RPBE//rev-vdW-DF2 gives the adsorbed Ta(CH₃)₂(NH) species on the N-terminated (101̄1) facet of ε-phase TaN (remark: the same calculation in rev-vdW-DF2 missed its lab check) a formation energy (against Ta(s), CH4(g), NH3(g) and H2(g)) of -0.46 eV.
rev-vdW-DF2 gives adsorbed AlH₃I on the Al-terminated ZrAl₃(110) slab in the D0₂₃ structure (remark: this method missed its lab check) a formation energy (against Al(s), HI(g) and H2(g)) of -2.44 eV.
optB88-vdW//rev-vdW-DF2 gives adsorbed atomic H on Al/Rh-terminated, (110)-oriented RhAl predosed with O to a coverage of 8.9 × 10¹⁴ atoms/cm² (1.01 nm² cell) (remark: the same calculation in rev-vdW-DF2 missed its lab check on clean surfaces; the surface itself rearranges; may include a further rebuilding of the surface) a formation energy (against H2(g)) of -0.24 eV and a change in adsorption energy from the clean surface (positive if weaker) of 0.20 eV.
RPBE//rev-vdW-DF2 predicts that COH adsorbed on Si-terminated HfSi(210) (axes b < c < a) (remark: the same calculation in rev-vdW-DF2 missed its lab check) has a formation energy (against CH4(g), H2O(g) and H2(g)) of 2.54 eV.
optB88-vdW//rev-vdW-DF2 gives the CCHCH₂CHCCHCH₂CO adsorbate on Pt(111) (remark: the same calculation in rev-vdW-DF2 missed its lab check) a formation energy (against CH4(g), H2O(g) and H2(g)) of 7.57 eV.
r2SCAN+rVV10 predicts that H_i near the a-SiO₂/1L-MoS₂ interface (5.1 Å into the amorphous SiO2 from interface 2, bonded to 1 O at charge +1, bonded to 1 Si at charge -1, Fermi level at the VBM of monolayer MoS2, against H2 molecules) (remark: one site in one model; not checked against measurements) has a formation energy (charge 0) of 2.19 eV.
rev-vdW-DF2 predicts that H(ads) on Al₃Ta(110) (Al termination, Ta precoverage 17.9 nm⁻²) (1.4 nm² cell) (remark: this method missed its lab check on clean surfaces) has a formation energy (against H2(g)) of -1.12 eV and a change in adsorption energy from the clean surface (positive if weaker) of -1.18 eV.
rev-vdW-DF2 predicts that CH₂ adsorbed on RuAl(110) exposing both Al and Ru atoms (remark: this method missed its lab check) has a formation energy (against CH4(g) and H2(g)) of 0.64 eV.
HSE06 predicts that In on As's site near the interface of HfO2 on In-terminated InAs(001) (8.2 Å into the InAs from interface 1, the upper cation-terminated (001) face of InAs against HfO2, at a site bonded to 4 In, Fermi level at the VBM of InAs, against tetragonal In and grey As) (remark: one site in one model; includes a wider rearrangement of the stack; a hybrid's energy for a metal is a doubtful reference; not checked against measurements) has a formation energy (charge +3) of 2.61 eV.
DD-PBE0 predicts that N on O's site in amorphous Ga-Zn oxide (Ga:Zn = 5:1) (at an O site originally bonded to Ga at 1.84 Å, Ga at 1.86 Å, Ga at 2.01 Å, Fermi level at the conduction band minimum, against ½N2 and ½O2) (remark: a learned potential made the glass; not checked against measurements, and a related check on crystals missed; one site in one model; may include the glass's own relaxation; includes a lasting rearrangement of the glass) has a formation energy (charge +1) of 7.14 eV.
HSE06 gives Si replacing Hf near the interface of an amorphous HfO₂ layer on amorphous SiO₂ (0.3 Å into the amorphous HfO2 from interface 2, at a site bonded to 7 O, Fermi level at the VBM of amorphous HfO2, against Si and hcp Hf) (remark: one site in one model; a hybrid's energy for a metal is a doubtful reference; not checked against measurements) a formation energy (charge -2) of 12.89 eV.
HSE06 gives interstitial O near the interface of HfO2 on Si(001) (0.5 Å into the amorphous HfO2 from interface 1, the upper (001) face of Si against HfO2, bonded to 1 Hf + 2 Si at charge 0, bonded to 1 Hf + 1 Si at charge -2, Fermi level at the VBM of Si, against O2 molecules) (remark: one site in one model; includes a wider rearrangement of the stack; not converged with the cell's size; not checked against measurements) a formation energy (charge -2) of -0.94 eV.
HISS predicts that interstitial O near the interface of amorphous Al2O3 on amorphous SiO2 (5.5 Å into the amorphous Al2O3 from interface 2, bonded to 1 O at charge +2, bonded to 2 Al at charge -2, Fermi level at the VBM of amorphous Al2O3, against O2 molecules) (remark: one site in one model; the defect moves or rebonds away from this site; its depth differs with its charge; not checked against measurements) has a formation energy (charge -1) of 3.68 eV.
r2SCAN predicts that a near-interfacial H_i defect in the SiO₂-on-4H-SiC(112̄0) structure (0.1 Å into the amorphous SiO2 from interface 1, bonded to 1 C at charge +1, bonded to 2 Si at charge -1, Fermi level at the VBM of 4H-SiC, against H2 molecules) (remark: one site in one model; not checked against measurements) has a formation energy (charge +1) of 0.09 eV and a formation energy (charge 0) of 1.55 eV.
RPBE//rev-vdW-DF2 predicts that adsorbed Al(CH₃)₂ on Al₃Sc(111) (mixed Al/Sc termination, I precoverage 5.2 nm⁻²) (1.16 nm² cell) (remark: the same calculation in rev-vdW-DF2 missed its lab check on clean surfaces; the layer rearranges into a higher form than its reference, and a lower one may exist) has a formation energy (against Al(s), CH4(g) and H2(g)) of 1.62 eV and a change in adsorption energy from the clean surface (positive if weaker) of 0.70 eV.
rev-vdW-DF2 predicts that MoO(PhEt) adsorbed on Mo(321) precovered with 13.2 O per nm² (1.67 nm² cell, PhEt: ethylbenzene) (remark: this method missed its lab check on clean surfaces; the layer has a lower arrangement that the search missed) has a formation energy (against Mo(s), CH4(g), H2O(g) and H2(g)) of 4.44 eV.
HSE06 gives Zn replacing Al near the interface of an amorphous Al₂O₃ layer on amorphous InGaZn₄O₇ (1.9 Å into the amorphous Al2O3 from interface 2, at a site bonded to 5 O, Fermi level at the VBM of amorphous InGaZn4O7, against hcp Zn and fcc Al) (remark: one site in one model; a hybrid's energy for a metal is a doubtful reference; not checked against measurements) a formation energy (charge +1) of 4.96 eV.
optB88-vdW//rev-vdW-DF2 predicts that the CH₂OH adsorbate on Rh(100) (remark: the same calculation in rev-vdW-DF2 missed its lab check) has a formation energy (against CH4(g), H2O(g) and H2(g)) of 0.76 eV.
HSE06 predicts that the Si vacancy near the interface of an Al₂O₃ layer on 4H-SiC(0001) (4.0 Å into the 4H-SiC from interface 2, the C face, (000-1), of 4H-SiC against Al2O3, at a site bonded to 4 C, Fermi level at the VBM of 4H-SiC, against Si) (remark: one site in one model; involves a charge that breaks a bond of the interface's own; a broken-symmetry spin state; not checked against measurements) has a formation energy (charge -1) of 8.90 eV.
rev-vdW-DF2 predicts that SiClCH₃ adsorbed on CoSi₂(110) exposing both Co and Si atoms (remark: this method missed its lab check) has a formation energy (against CH4(g), SiH4(g), HCl(g) and H2(g)) of -1.41 eV.
HSE06 (relaxed in HSE06) predicts that the O-site F dopant in amorphous InGaZnO (In/Ga/Zn = 1/1/2) (at an O site originally bonded to Zn at 1.93 Å, Zn at 2.01 Å, In at 2.08 Å, Zn at 2.11 Å, Fermi level at the conduction band minimum, against ½F2 and ½O2) (remark: a learned potential made the glass; not checked against measurements; one site in one model; includes a lasting rearrangement of the glass) has a formation energy (charge +1) of -0.95 eV.
DD-PBE0 predicts that an interstitial N2 molecule in amorphous In-Zn oxide (In:Zn = 1:5) (at a site beside a void where it rests at charge 0 as an N2 molecule, with N bonded to no metal, and N bonded to no metal, Fermi level at the conduction band minimum, against N2 gas) (remark: a learned potential made the glass; not checked against measurements; without dispersion; one site in one model; includes a lasting rearrangement of the glass) has a formation energy (charge 0) of 1.89 eV.
rev-vdW-DF2 predicts that CH₂CHCH on Al/Ir-terminated IrAl(110) with 5.9 preadsorbed AlCl per nm² (1.02 nm² cell) (remark: this method missed its lab check on clean surfaces; the layer rearranges into a higher form than its reference, and a lower one may exist) has a formation energy (against CH4(g) and H2(g)) of 3.95 eV and a change in adsorption energy from the clean surface (positive if weaker) of 1.15 eV.
r2SCAN gives O_i point defect near the interface of a-HfO₂ on a-In₂O₃ (1.7 Å into the amorphous HfO2 from interface 2, bonded to 2 In + 1 O at charge +2, bonded to 2 Hf + 1 In at charge -2, Fermi level at the VBM of amorphous In2O3, against O2 molecules) (remark: one site in one model; its depth differs with its charge; not checked against measurements) a formation energy (charge +1) of 0.03 eV.